Simulation summary

fluorine-terminated m-HfO2(-111) with a F surface density of 18.3 nm⁻², reaction Hf* + 4 F* + H2(g) → Hf vacancy + HfHF3(g) + HF(g) at a top Hf atom (originally bonded to already come out onto the surface, 6.3 Å from its site, and has 6 F), 1.31 nm² supercell with the surface rebuilt by RPBE//r²SCAN+rVV10 (remark: r2SCAN+rVV10 missed its lab check on which materials etch; the surface has many rebuilt forms, and lower ones may exist; the surface is metastable, as it has a lower form) => overall reaction energy per atom removed 3.03 eV
(01-12) facet of InF3, reaction In* + 3 F* + PMe3(g) → In vacancy + InF3(PMe3)(g) at a top In atom (originally bonded to 6 F), 1.17 nm^2 surface supercell by rev-vdW-DF2//r²SCAN+rVV10 (remark: not checked against measurements) => overall reaction energy per atom removed 2.73 eV